* N on O's site in amorphous InGaZnO4 (cooled at 3 K/ps), at an O site originally bonded to Ga at 1.82 Å, Zn at 1.91 Å, In at 2.07 Å: DFT-HSE06 (remark: a learned potential made the glass; not checked against measurements, and a related check on crystals missed; a single hole may be bound too weakly; one site in one model) transition level ε(0/+) measured down from the CBM 0.94 eV, transition level ε(-/0) measured down from the CBM 0.29 eV, transition level ε(0/+) measured from the VBM 1.63 eV, transition level ε(-/0) measured from the VBM 2.28 eV